monoclinic Co2Pd2Pt3 [#12] by DFT-r2SCAN -> N(EF) including spin-orbit coupling 0.80 per eV per atom
tetragonal TaNb5W4 [#123] by DFT-r2SCAN -> N(EF) including spin-orbit coupling 0.84 per eV per atom, spin-orbit-corrected cohesive energy E_coh 6.98 eV per atom
W2CoRh [P4/mmm] by DFT-r2SCAN -> N(EF) including spin-orbit coupling 0.46 per eV per atom, spin-orbit-corrected cohesive energy E_coh 6.26 eV per atom
rhombohedral Pd12Au6In [#148] by DFT-r2SCAN -> N(EF) including spin-orbit coupling 0.78 per eV per atom